* LaIr₅ [P6/mmm, #191], after r2SCAN structural relaxation: DFT-PBEsol average carrier speed at the Fermi level 4.09 ×10⁵ m/s
* Nb (single atom) / free-standing pristine 1L GaS, at the transition state for crossing the sheet: r2SCAN+rVV10 (remark: the top is a crossing of two electronic states; the highest hop lies on one face, not in the crossing) distance from the sheet's mid-plane 3.75 Å, Nb Bader charge 0.76 e, minimum Nb–S separation 2.48 Å, minimum Nb–Ga separation 2.69 Å, deformation energy of the sheet 0.32 eV
* (31-40) 180° domain wall in wurtzite MgTe, IDB*-type boundary kinked every 3½ cells, advancing by displacement of its kinks: DFT-r2SCAN (remark: not checked against measurements) DW energy 73.5 mJ/m², energy barrier for domain-wall motion by one step, per unit area 41.7 mJ/m², difference in polarization between the domains on either side of the wall 86.9 μC cm⁻²
* InP [F-43m], Si on In's site at the P core of the 90° Shockley partial, Burgers vector 1/6⟨112⟩, line along ⟨110⟩, glide plane (111), core structure: glide set, with the double-period reconstruction, one defect per 16.7 Å of line: DFT-r2SCAN nearest-neighbor distance of Si in bulk, q = +1 2.31 Å, q_Löwdin(Si), bulk, defect charge +1 0.48 e
* the gas-phase protolysis Al(CH3)2Cl + N2H4 → Al(NH2NH)(CH3)2 + HCl: collision-limit rate theory on PBE0-D3(BJ)//ωB97X-D3(BJ) (remark: the same calculation in ωB97M-V missed its lab check on rates; no saddle was found, and the real rate may be far lower; the pair may be trapped as a complex; a second search found a slower path, over a saddle) log10 of an upper bound on the high-pressure-limit rate coefficient in cm³ molecule⁻¹ s⁻¹ at 100 °C -21.1, log10 of an upper bound on the high-pressure-limit rate coefficient in cm³ molecule⁻¹ s⁻¹ at 200 °C -18.8, log10 of an upper bound on the high-pressure-limit rate coefficient in cm³ molecule⁻¹ s⁻¹ at 300 °C -17.2, log10 of an upper bound on the high-pressure-limit rate coefficient in cm³ molecule⁻¹ s⁻¹ at 400 °C -16.1
* reactant complex of the gas-phase abstraction Ru(C2H5)Cp(CO)2 + OH → Ru(CH3CH)Cp(CO)2 + H2O, multiplicity = 2: PBE0-D3(BJ)//ωB97X-D3(BJ) (remark: not checked against measurements) enthalpy at 298 K with respect to the infinitely separated reactants -12.4 kJ/mol
* the Ir adatom on fcc Ir(110), in a larger cell of 160 sites, ideal cut: RPBE (remark: not checked against measurements) E_form vs. bulk 0.61 eV
* gas-phase ion-pair formation e⁻ + GaMe2(O2CH) → GaMe2⁺ + O2CH⁻ + e⁻: CCSD(T)//ωB97X-D3(BJ) (remark: not checked against measurements) thermochemical onset at 0 K 7.67 eV
* gaseous Zr(NEtMe)2, name: bis(ethylmethylamido)zirconium: r2SCAN-D4//ωB97X-D3(BJ) (remark: a ground state's spin is unsure) electronic energy of the triplet state with respect to the singlet state -0.03 eV
* reaction Ru(acac)3* + H* → Ru(acac)2* + Hacac* on Al-terminated RuAl(100), Hacac: acetylacetone (enol), acac: acetylacetonate: harmonic transition-state theory on r2SCAN+rVV10//rev-vdW-DF2 (remark: the same calculation in rev-vdW-DF2 missed its lab check on barriers; the path may rise further; only an estimate, as no saddle converged) common logarithm of the rate constant of the forward reaction in s⁻¹ per site, at 200 °C and unit coverages 12.7, common logarithm of the rate constant of the forward reaction in s⁻¹ per site, at 300 °C and unit coverages 12.6, common logarithm of the rate constant of the forward reaction in s⁻¹ per site, at 400 °C and unit coverages 12.6, lg(k_rev/s⁻¹) at 300 °C, site-normalised, unit coverages -22.7
* otherwise H-covered Ge(001)-2×1, strained by +1.5% in its plane, reaction Cl* + H* → HCl(g) (recombinative desorption; both atoms leave one Ge atom) with both atoms from the first of two neighbouring top atoms that aren't dimerised (GeH-Cl and GeH-H), 2.64 nm² cell: transition-state theory on ωB97M-V//r2SCAN+rVV10 with a CCSD(T) cluster correction (remark: r2SCAN+rVV10 missed its lab check on barriers) log10 of the rate coefficient for crossing the barrier, in s⁻¹, at 300 °C -5.0, log10 of the rate coefficient for crossing the barrier, in s⁻¹, at 400 °C -2.2, log10 of the rate coefficient for crossing the barrier, in s⁻¹, at 500 °C -0.1
* Mg in place of Ga at the 180° domain wall on (10-10) in wurtzite GaN, the zigzag inversion boundary IDB*, charge -1, one defect per 99 Å² of wall: r2SCAN on r2SCAN+rVV10 geometries (remark: not checked against measurements; uncorrected for its images' field, which can attract the wall) E_bind (defect–wall, positive when attractive) 0.095 eV, defect energy offset between the two domains, magnitude 0.000 eV
* bare (100) face of TiN, reaction [C5H4N]* + MoCl5 → Cl* + [C5H4N]MoCl4* at a full inhibitor layer of pyridine (bound by pyridine → C5H4N* + ½ H2; 4.5 per nm²), less one molecule per cell,, supercell area 1.78 nm², p_gas = 10 Pa: transition-state theory on optB88-vdW//r2SCAN+rVV10 (remark: not checked against measurements; in the adsorbed product the ligand only bridges to the surface; other bonds change too; the product can fall back, so it assumes a further step that takes 1 s; with estimated vibrations) base-10 logarithm of the per-site net rate in s⁻¹ at 250 °C, assuming no competing reactions -10.7, base-10 logarithm of the per-site net rate in s⁻¹ at 400 °C, assuming no competing reactions -8.3, base-10 logarithm of the per-site net rate in s⁻¹ at 550 °C, assuming no competing reactions -6.8
* short-circuited Pt(001)/BaTiO₃(001)/Pt(001) capacitor with a tetragonal P4mm film, 25 cation planes thick, ending in TiO2, fcc Pt strained to fit the film, abrupt single-domain model: r2SCAN+rVV10 (remark: not checked against measurements; carriers spilled into the film in r2SCAN+rVV10, so barriers and fields reflect a pinned band edge, not the interface) electric field across the film thickness (negative when opposing the polarisation) -1.2 MV/cm
* 4H-SiC, substitutional Co on the Si site, Si(h) site, total magnetization 0 μ_B (q = +1) and 1 μ_B (q = 0): DFT-r2SCAN (remark: this method missed its lab check) transition level ε(+1/0) measured from the VBM 0.79 eV, donor ionization energy (+1/0) 1.82 eV
* gas-phase dissociation SnMe3(NMe2) → SnMe2(NMe2) + CH3: PBE0-D3(BJ)//ωB97X-D3(BJ) (remark: not checked against measurements) bond dissociation energy D_0 2.69 eV
* diamond cubic Si [Fd-3m], Ge on Si's site next to Se on Si's site, charge +2, atom: Si with 3 Si at 2.35 to 2.36 Å and 1 Se at 2.49 Å, 2.5 Å from the defect: r2SCAN ΔSCF (remark: such values missed their lab check; one k-point can split like atoms by about 0.3 eV; the frozen core may make Si's shifts 10 to 20% too large) initial-state component of the silicon 2p XPS chemical shift, referenced to the defect-free host 1.48 eV
* dissociation of adsorbed CH₃CH₂CH₃ into CH₃CH₂CH₂* and H* on Si-terminated Mo₃Si(110): RPBE//rev-vdW-DF2 (remark: the barrier may be too low, as DFT didn't follow the whole path) transition-state energy relative to the gas-phase reactant 1.56 eV
* amorphous multicomponent oxide with In, Ga and Zn cations in a mole ratio of 10:1:1, H atom (neighbours Ga at 1.63 Å (which has 3 O), In at 2.39 Å (5 O); nearest O at 2.76 and 2.83 Å) at an O vacancy holding one H (charge +1; as H on metal; the missing O was bonded to 2 In and 1 Ga; nearest metals Ga at 2.0 Å, In at 2.4 Å, In at 2.7 Å, In at 3.1 Å and In at 3.3 Å): HSE06 on r2SCAN geometries (remark: such values missed their lab check, which had only other elements; a learned potential made the glass) ²H quadrupole coupling constant C_Q 0.065 MHz, EFG tensor asymmetry 0.13
* amorphous SiOCN with 11 at.% H (Si₄₀O₄₀N₁₈C₁₀H₁₄ model), one NO molecule: transition-state theory on PBE0-D3(BJ) on r2SCAN+rVV10 geometries (remark: not checked against measurements; the glass is a bond-switching model; the search can miss sites where the gas takes an electron or reacts; may hold only below about 10^5 Pa; uncertain by an order of magnitude or more; a real film may be far more permeable; in some cells the top is approximate, as no saddle converged, or the gas only turns or shifts at the saddle) lg P at 25 °C (permeability P in mol/(m·s·Pa), dilute permeant, median over 5 cells) -25.2
* Nb [Im-3m, #229], O trapped at a vacancy: DFT-r2SCAN (remark: not checked against measurements) base-10 logarithm of the number of vacancies per host atom needed to bind half of the oxygen atoms at 100 °C -10.5, base-10 logarithm of the number of vacancies per host atom needed to bind half of the oxygen atoms at 400 °C -5.9, base-10 logarithm of the number of vacancies per host atom needed to bind half of the oxygen atoms at 800 °C -3.8
* the gas-phase ion-pair formation e⁻ + InCl2(OMe) → InCl2⁻ + OCH3⁺ (rearranged) + e⁻: PBE0-D3(BJ)//ωB97X-D3(BJ) (remark: not checked against measurements) thermochemical onset at 0 K 6.80 eV
* gaseous trisilylamine (SiH3(NSi2H6)), N atom (bonded to 3 Si), isolated gas-phase molecule: r2SCAN+rVV10 d(N–Si) 1.73 Å
* gas-phase dissociative electron attachment e⁻ + AlH2(OMe) → AlH2⁻ + OCH3: PBE0-D3(BJ)//ωB97X-D3(BJ) (remark: not checked against measurements) thermochemical onset at 0 K 3.64 eV
* amorphous In-Ga-Zn oxide (In:Ga:Zn = 1:2:1), H atom (of a hydroxyl; nearest O at 0.967 and 2.31 Å; its O has In at 2.12 Å (which has 6 O), In at 2.31 Å (6 O)) at interstitial H (charge +1; as a hydroxyl; nearest metals In at 2.7 Å, Ga at 2.9 Å, In at 2.9 Å, Ga at 3.2 Å and Ga at 3.3 Å): HSE06 on r2SCAN geometries (remark: such values missed their lab check, which had only other elements; a learned potential made the glass; includes a lasting rearrangement of the glass) ²H quadrupole coupling constant C_Q 0.300 MHz, EFG tensor asymmetry 0.02
* reaction Co(acac)2(g) + 3 SiH2Cl2(g) → CoSi2(s) + CH3CHCHC(CH3)O(g) + CH3CCH(g) + SiCl2(g) + HCHO(g) + CO(g) + 4 HCl(g) + H2O(g), acac: acetylacetonate: optB88-vdW//rev-vdW-DF2 (remark: this method missed its lab check, putting depositions too far uphill) E_elec(products) − E_elec(reactants) 7.23 eV, reaction free energy at 200 °C with each gas at 1 bar 2.56 eV, reaction free energy at 300 °C with each gas at 1 bar 1.66 eV, reaction free energy at 400 °C with each gas at 1 bar 0.75 eV
* non-crystalline In-Ga oxide of metal composition In:Ga = 2:1, O atom (neighbours Ga at 1.91 Å (which has 4 O), Ga at 1.97 Å (5 O), In at 2.23 Å (5 O), In at 2.26 Å (5 O); 2.9 Å from the defect) at an O vacancy (charge +2; the missing O was bonded to 2 In and 1 Ga; nearest metals Ga at 1.8 Å, In at 2.5 Å, In at 2.6 Å, In at 2.9 Å and In at 3.4 Å): DFT-r2SCAN (remark: such values missed their lab check; a learned potential made the glass; includes a lasting rearrangement of the glass) ¹⁷O quadrupolar coupling constant C_Q -3.05 MHz, EFG tensor asymmetry 0.20
* initially bare rutile TiO2(110), after replacing 0.9 O per nm² by 2 F each, 1.15 nm² cell: r2SCAN+rVV10 (remark: a rebuilt layer, which a real surface needn't reach; sensitive to the slab's thickness) initial-state mean Bader charge of the surface titanium atoms that go on to bond 1 added F 2.33 e, mean net atomic charge (Bader) after modification, surface Ti with 1 added F neighbours 2.38 e, average initial length of the Ti–O back bonds left unbroken by the modification, for surface Ti atoms that bond to 1 added F 1.991 Å, average length of the unbroken Ti–O back bonds after surface modification, for surface Ti atoms with 1 added F attached 1.959 Å
* nitrogen-on-oxygen substitutional defect in InGaZnO₄ (amorphous, 270 K/ps cooling), originally four-coordinate O site, 1.88 Å to Ga, 2.08 Å to In, 2.28 Å to Zn, 2.36 Å to In, Fermi level at the bottom of the conduction band, ½N₂ and ½O₂ as references: DFT-HSE06 (remark: a learned potential made the glass; not checked against measurements, and a related check on crystals missed; a single hole may be bound too weakly; one site in one model) energy required to form the defect in charge state 0 4.69 eV
* NH₃ on the α-cristobalite SiO₂(101) facet with 4.9 NH₂ moieties per nm², coverage 0.61 × 10¹⁴ cm⁻², molecular state: rev-vdW-DF2//r2SCAN+rVV10 (remark: not checked against measurements; the surface is metastable, as it has a lower form) ΔE_ads (negative means binding) -0.38 eV
* gas-phase dissociation Co(CO)2(NO)(NCMe)⁻ → Co(CO)(NO)(NCMe)⁻ + CO, NCMe: acetonitrile: ωB97M-V//ωB97X-D3(BJ) (remark: not checked against measurements; spin-contaminated; the ion is at best metastable) energy of dissociation at 0 K 0.91 eV
* rhombohedral Sb₂Te₃, substitutional B on the Sb site: r2SCAN+rVV10 nearest-neighbour B–Te distance, charge state 0 2.18 Å, distance of the B atom from the lattice site, charge 0 1.28 Å